Compound  Symmetry  Case  Method  Calculated band gap E_g [eV]
rubidium lithium yttrium chloride RbLi2YCl6  R-3  -  TPSSh  6.37
Al2B3N4As  Imm2  on the lattice of Al2B3N4P  r2SCAN  0.59
Lu2SbTe  R3m  using the Y2SbTe cell parameters  PBEsol  0.00
Si2CN4  Aea2  under uniaxial strain of +2.4% in the [100] direction, other dimensions fixed  HSE06  5.75